According to PBE0, InGaAlP3 in No. 156 has a calculated E_gap of 2.36 eV.